DFT results

An O atom (bonded to 4 In at 2.08 to 2.41 Å) in am-In₂O₃ (quenched, defect-free, sample ID 4) was studied in HSE06 on r²SCAN geometries (remark: such values missed their lab check; a learned potential made the glass), where its ¹⁷O C_Q equals -3.19 MHz.
An O atom (bonded to 1 In and 2 Ga at 1.81 to 2.13 Å) in amorphous mixed oxide of indium, gallium and zinc in the atomic proportions 1:1:2 (quenched, defect-free, sample ID 2) was studied in HSE06 on r²SCAN geometries (remark: such values missed their lab check; a learned potential made the glass), where its ¹⁷O C_Q equals 6.34 MHz.
Within r2SCAN meta-GGA, an O atom (bonded to 1 Ga and 2 Zn; 2.73 Å from the defect) at an O vacancy (charge +2; the missing O was bonded to 2 Ga and 1 Zn; nearest metals Ga at 2.1 Å, Ga at 2.7 Å, Zn at 2.7 Å, Ga at 3.4 Å and Zn at 3.9 Å) in amorphous InGaZnO₄ cooled from the melt at 270 K/ps (remark: such values missed their lab check; a learned potential made the glass) is found to have a ¹⁷O C_Q of 3.42 MHz and a ηQ of 0.55.
Within HSE06 on r²SCAN geometries, an O atom (bonded to 3 Ga; 3.89 Å from the defect) at interstitial H (charge +1; as a hydroxyl; nearest metals Ga at 2.3 Å, Ga at 2.4 Å, Zn at 2.4 Å, Ga at 2.7 Å and Ga at 2.8 Å) in amorphous ternary oxide containing gallium and zinc in a mole ratio of 5 to 1 (remark: such values missed their lab check; a learned potential made the glass) is found to have a ¹⁷O C_Q of 6.30 MHz.